DFT results

formula & case & method & remark & result \\
\hline
an O vacancy with added 2 F near the interface of amorphous HfO2 on amorphous InGaZnO4 & 0.0 Å into the amorphous HfO2 from interface 1 & HSE06 & one site in one model; a metastable level; includes a wider rearrangement of the stack; involves a charge at which the stack's own anions bond to each other; this method missed its lab check & (+2/+1) charge transition level above the a-InGaZnO4 VBM 2.06 eV \\
silicon on the aluminum site with added hydrogen near the interface of a-Al2O3 on a-InGaZnO4 & within non-crystalline Al2O3, 0.9 Å from interface no. 1 & HISS & one site in one model; a metastable level in HSE06; the passivant doesn't stay bonded at the defect; the same calculation in HSE06 missed its lab check & (+1/0) charge transition level above the a-InGaZnO4 VBM 2.02 eV \\